Q: What does HSE06 on r²SCAN+rVV10 geometries give for wurtzite GaN alloyed with Nd at 8.33% of the cation sites (0 GPa, one Ga44Nd4N48 quasirandom supercell, spatially uniform +P to −P switching through P6_3/mmc) (remark: not checked against measurements)?
A: The switching barrier is 431.3 meV per formula unit.

Task: estimate the HSE06 result for an interstitial hafnium atom (Hf_i) in Si (net spin moment: 3 μB for charge +1, 2 μB for charge 0) (remark: the spin is unsure).
Answer: transition level above valence band (+1/0) 0.88 eV and transition level below conduction band (+1/0) 0.26 eV
Experiment gives Si (Fd-3m) a defect level below the conduction band of 0.4 eV (single crystal, for Hf, donor, interstitial, DLTS).

Task: estimate the r²SCAN+rVV10 result for the reaction Zn(CH3)2(g) → ZnCH3* + CH3* (dissociative adsorption; ZnCH3 goes to the Ga atom and CH3 to the As atom) at the two atoms of one dimer (bare Ga and bare As) on clean (001) surface of GaAs in the c(4×4)α reconstruction (the block's central dimer, A_cell = 1.28 nm²).
Answer: zero-point correction to the activation barrier (from the adsorbed state) -0.02 eV, zero-point correction to the transition-state energy (relative to the separated reactants) 0.01 eV, zero-point correction to the adsorption energy before reaction 0.02 eV and zero-point correction to the reaction energy (from the separated reactants to the product) 0.06 eV

Q: What does optB88-vdW//rev-vdW-DF2 give for the reaction SiH2Cl2* → SiH2Cl* + Cl* on Si-terminated C49-TiSi2(021) (axes a < c < b) (remark: the same calculation in rev-vdW-DF2 missed its lab check; DFT didn't follow the whole path)?
A: The activation barrier from the adsorbed reactant is 0.47 eV and the energy of the transition state relative to the gas-phase reactant is 0.05 eV.

Task: estimate the PBE0-D3(BJ)//ωB97X-D3(BJ) result for the gas-phase dissociative electron attachment e⁻ + ZnCpEt → ZnEt⁻ + Cp (remark: not checked against measurements).
Answer: thermochemical threshold energy at 0 K 2.23 eV

Task: estimate the r²SCAN on HSE06 geometries result for an interstitial hydrogen atom next to a germanium-on-silicon substitution (H_i–Ge_Si) in 4H-SiC (4H polytype, charge 0, spin 1/2, on the quasi-cubic site of Si, about Cs symmetry, nucleus: C with 4 Si at 1.88 to 1.90 Å, 2.3 Å from the atom with the most spin) (remark: this charge is never the stable one; in a test radical the isotropic part was over 25% off the all-electron value).
Answer: isotropic ¹³C hyperfine coupling a 20.4 MHz and axial ¹³C hyperfine coupling b (A∥ = a + 2b) 4.99 MHz

Q: What does r²SCAN+rVV10 give for SiMe3(OMe) adsorbed on bare NiSi(010), in the setting Pnma, whose b is the shortest axis (associative (non-dissociative) adsorption at 0.89 nm⁻²) (remark: the thin slab distorts; the surface is metastable, as it has a lower form)?
A: The deformation energy of the surface is 0.03 eV, the deformation energy of the adsorbate is 0.27 eV, the interaction energy of the deformed adsorbate and surface is -1.38 eV and the nonlocal dispersion term of the adsorption energy is -0.52 eV.

Q: What does ωB97M(2)//PBE0-D3(BJ) give for the gas-phase reaction WF6(PH3) → WF6 + PH3 (remark: this method missed its lab check; a ligand is only loosely held)?
A: The bond dissociation enthalpy at 298 K is 0.3 kJ/mol.

Task: estimate the BEEF-vdW on rescaled rev-vdW-DF2 geometries result for stepped Mo(321) with one top-plane Mo atom replaced by C (structural relaxation displaces carbon from the site) (remark: the same calculation in rev-vdW-DF2 missed its lab check on pure metals).
Answer: substitution energy (C taken from gaseous CH4 minus 2 H2, Mo returned to solid Mo) 0.96 eV and segregation energy (from the like site 4.0 Å deep, negative if this site is favored) -2.93 eV

Task: estimate the LAK on r²SCAN geometries result for a Zn atom (neighbours O at 1.85, 1.92, 2.02 and 2.19 Å; nearest metal Zn at 2.76 Å; 2.3 Å from the defect) at an O vacancy (charge +2; the missing O was bonded to 2 In and 2 Zn; nearest metals In at 2.0 Å, Zn at 2.2 Å, Zn at 2.3 Å, Ga at 3.4 Å and Ga at 3.8 Å) in amorphous InGaZnO4 of low density (5.24 g/cm³) (remark: such values missed their lab check; a learned potential made the glass; includes a lasting rearrangement of the glass; the sign means little, as η is near 1).
Answer: quadrupole coupling C_Q of ⁶⁷Zn -31.5 MHz and field-gradient asymmetry η 0.95

Q: What does PW6B95-D3(BJ)//ωB97X-D3(BJ) give for a ligand-transfer intermediate in the gas-phase reaction CuI + AlH3 → CuH + AlH2I (spin singlet, original and newly formed bonds coexisting) (remark: not checked against measurements)?
A: The enthalpy at 298 K relative to the separated reactants is -161.2 kJ/mol.

Q: What does RPBE-D3//r²SCAN+rVV10 give for HCOOH adsorbate on non-crystalline SiO2 with an areal density of 4.1 Si-CH3 groups per nm² (coverage 0.69 per nm², reacted: C2H5O2 (with CH3 from the surface, on Si)) (remark: not checked against measurements; one small patch, and a learned potential made the glass; other products may be lower)?
A: The reactive adsorption energy from the gas (negative if exothermic) is -0.80 eV.

Q: What does HSE06 ΔSCF on r²SCAN+rVV10 geometries give for an N atom (in C8H25N4Sn; bonded to H, 2 C and Sn; donating an H bond to O) of reacted Sn(NMe2)4 (turned into C8H25N4Sn (with H from the slab, on Hf and O)) on amorphous HfO2 with 6.7 OH per nm² (coverage 0.84 per nm²) (remark: its lab check passed, but had no case like this; one small patch, and a learned potential made the glass; other products may be lower)?
A: The core-level N 1s binding energy (from the vacuum level of the adsorbate-free surface, calibrated to one measured line) is 404.53 eV.

Q: What does r2SCAN give for a carbon-on-titanium substitution (C_Ti) in rutile TiO2?
A: The Bader charge of the C atom (defect charge +4) is 2.35 e and the Bader charge of the C atom (defect charge 0) is 2.36 e.

Task: estimate the r²SCAN ΔSCF result for a nitrogen-on-oxygen substitution next to a carbon-on-oxygen substitution (N_O–C_O) in monoclinic ZrO2 (charge +1, on the O site with 3 Zr at 2.05 to 2.16 Å, atom: Zr with 5 O at 2.11 to 2.18 Å, 1 N at 2.15 Å and 1 C at 2.34 Å, 2.2 Å from the defect) (remark: such values missed their lab check, which had only other elements; less sure, as charge may have moved towards the hole).
Answer: core-level Zr 3d binding-energy shift (relative to the perfect crystal) -0.68 eV and final-state (screening) part of the Zr 3d shift (relative to the perfect crystal) -0.44 eV

Task: estimate the RPBE on rescaled r²SCAN geometries result for an unsupported 0.63-nm-thick nanosheet with (110) faces, made of Ru-Al compound RuAl (Pm-3m) (thickness: 3 atomic layers, top-side adsorbate: ordered H at 7.9 atoms/nm², temperature: 300 K, transport direction: [001]) (remark: not checked against measurements; functionals differ widely on its moments).
Answer: ballistic conductance per width 8.73 G₀/nm, ballistic conductance per cross-sectional area 1.06 ×10¹⁵ S/m², ratio to the bulk's ballistic conductance per area 0.851, ratio to the bulk's conductivity (at the same constant relaxation time) 0.599 and ratio to the clean film's ballistic conductance (along the same crystal direction) 1.05

Task: estimate the optB88-vdW//rev-vdW-DF2 result for the bond scission of adsorbed CH3OH that gives CH2OH* and H* on ruthenium (10-15) (remark: the same calculation in rev-vdW-DF2 missed its lab check).
Answer: activation barrier from the adsorbed reactant 0.52 eV and energy of the transition state relative to the gas-phase reactant -0.52 eV

Task: estimate the LDA result for wz-AlN:Ca,Ta with 33.3% Ca and 16.7% Ta as percentages of all cation sites (σ = 0, single SQS configuration, Al24Ca16Ta8N48).
Answer: longitudinal sound speed along c at open circuit 5.73 km/s

Task: estimate the HSE06 result for m-phase ZrO2 (P21/c), Sc dopant at 6.25% of cation sites, O vacancies at 1.56% (charge-compensating) and 3.12% (uncompensated) of O sites (σ = 0, single SQS configuration, Zr30Sc2O61) (remark: not checked against measurements).
Answer: shortest edge of the pseudocubic cell 5.151 Å, middle edge of the pseudocubic cell 5.180 Å and longest edge of the pseudocubic cell 5.312 Å

Q: What does r2SCAN give for Sc4Ru7Ge6 (scandium ruthenium germanide) (Im-3m)?
A: The lattice constant a is 8.110 Å.

Task: estimate the r2SCAN result for a Zn atom (neighbours O at 1.92, 1.93, 1.99 and 2.14 Å; H at 1.88 Å; nearest metal Zn at 2.64 Å; 1.88 Å from the defect) at interstitial H (charge 0; as H on metal; nearest metals Zn at 1.6 Å, Zn at 1.7 Å, Zn at 1.9 Å, Zn at 3.2 Å and Zn at 3.2 Å) in amorphous In-Ga-Zn-O (In:Ga:Zn = 2:1:3) (remark: a learned potential made the glass; the structure isn't a minimum in HSE06; the isotropic part lacks core polarization; this form is never the stable one in HSE06).
Answer: isotropic ⁶⁷Zn hyperfine coupling -16.5 MHz, principal ⁶⁷Zn hyperfine value (smallest in size) -9.5 MHz, principal ⁶⁷Zn hyperfine value (middle in size) -18.8 MHz and principal ⁶⁷Zn hyperfine value (largest in size) -21.3 MHz

Q: What does LAK on r²SCAN geometries give for an O atom (bonded to 1 In and 2 Zn; to 1 In and 3 Zn without the defect; 3.03 Å from the defect) at an O vacancy holding one H (charge +1; as H on metal; the missing O was bonded to 1 In and 3 Zn; nearest metals Zn at 1.9 Å, Zn at 1.9 Å, Zn at 2.5 Å, In at 2.7 Å and In at 3.3 Å) in a-In-Zn-O (cation ratio In:Zn = 1:3) (remark: such values missed their lab check; a learned potential made the glass; the structure isn't a minimum in HSE06)?
A: The quadrupole coupling C_Q of ¹⁷O is -4.66 MHz.

Q: What does r²SCAN+rVV10 give for ZrO2:Nd (Pca2₁, 6.25% cation-site substitution, 1.56% of O sites vacant for charge balance) (Zr30Nd2O63 SQS (one configuration), (111) film, in-plane strain 0% biaxial, single domain, long axis labelled 1, polarization axis labelled 3 with its sense taken from the fluorite parent) (remark: not checked against measurements)?
A: The elastic constant C11 is 347 GPa, the elastic constant C22 is 361 GPa, the elastic constant C33 is 356 GPa, the elastic constant C23 is 120 GPa, the elastic constant C13 is 108 GPa and the elastic constant C12 is 137 GPa.

Q: What does r²SCAN+rVV10//rev-vdW-DF2 give for the surface reaction SiH3N(CH3)2_ad → SiH2N(CH3)2_ad + H_ad on Si-terminated MoSi2(112) (tetragonal phase) in the presence of 12.1 coadsorbed O per nm² (1.24 nm² surface supercell) (remark: the same calculation in rev-vdW-DF2 missed its lab check on clean surfaces' barriers; the surface itself rearranges; the layer has a lower arrangement that the search missed; may include a further rebuilding of the surface)?
A: The activation barrier from the adsorbed reactant is 1.53 eV.